Pb2SbTaO6 [#148], at 6 GPa; HSE06@PBE; theoretical band gap 1.81 eV
AgPtB [#164]; BEEF-vdW; theoretical band gap 0.00 eV
Pd5NiGe4 [Pm], -1.5% uniaxial strain along [100]; HSE; theoretical band gap 0.00 eV
C16H11N3 [#2], at 2 GPa; PBE0; theoretical band gap 3.05 eV
CdInN [#129]; r2SCAN+rVV10; theoretical band gap 0.00 eV
WMo2VSe8 [#156]; HSE06+D3(BJ) (remark: doubtful); theoretical band gap 0.29 eV
C3H9ClGe [#11], at 4 GPa; TASK; theoretical band gap 7.12 eV
MnGe7SeTe7 [Cm]; HSE; theoretical band gap 0.77 eV
MnNiSe2O8 [#164]; r²SCAN (remark: not the ground state; doubtful: two programs disagree under PBEsol); theoretical band gap 2.19 eV
PbSi7C3Ge5 [#160], at 8 GPa; BLYP; theoretical band gap 0.00 eV
Pt2Pd8MgInGe2 [#139], +3.6% biaxial strain in the (001) plane, other dimensions held; r²SCAN; theoretical band gap 0.00 eV
IrCo2NiSi4 [Pmmm]; PBEsol+DMFT; theoretical band gap 0.00 eV
GaBPAs [#160], +1.2% biaxial strain in the (0001) plane; evGW0@r2SCAN; theoretical band gap 1.63 eV
ScHOSe [Cmc21]; r2SCAN0; theoretical band gap 4.44 eV
Ta5Ga3 [#140], +0.8% biaxial strain in the (110) plane; r²SCAN; theoretical band gap 0.00 eV
Sc2Au2Zn3 [#12], -2.4% biaxial strain in the (100) plane; GGA-PBEsol; theoretical band gap 0.00 eV
HgPb3Se2Te2 [#65]; WC; theoretical band gap 0.00 eV
MgScNO [#57], at 1.5 GPa; DFT-LDA; theoretical band gap 1.38 eV
TiNb2Ru4Al [#166], -2% biaxial strain in the (0001) plane; HSE; theoretical band gap 0.00 eV
MnHg3Se4 [P-43m], +1% biaxial strain in the (111) plane; PBEsol+DMFT; theoretical band gap 0.38 eV
LuHI2 [#194]; ωB97X; theoretical band gap 8.07 eV
CS2 [Cmce], at 4 GPa; r2SCAN+D3(BJ); theoretical band gap 2.38 eV
Ca2LaSbO6 [#14]; HSE; theoretical band gap 5.30 eV
NbV8Mo [C2/m]; HISS; theoretical band gap 0.00 eV
NbVNi4 [#59]; HSE; theoretical band gap 0.00 eV
Ag2CdSnS4 [#40], on the lattice of Ag2ZnSnS4; GW (G0W0 from HSE06); theoretical band gap 1.23 eV
GaSH [#1]; DFT-LDA; theoretical band gap 2.22 eV
Hf3InP [#63], +2.4% uniaxial strain along [010]; HISS; theoretical band gap 0.00 eV
Cu2MgGeS2Te2 [C2]; r²SCAN; theoretical band gap 0.75 eV
Be2SnGePAs3 [#1]; HSE; theoretical band gap 1.35 eV
CrHfTaC3 [#44]; GGA-PBEsol; theoretical band gap 0.00 eV
BaCaAg2Te2F2 [#99], on the lattice of BaSrAg2Te2F2; GW (G0W0 from PBEsol); theoretical band gap 2.05 eV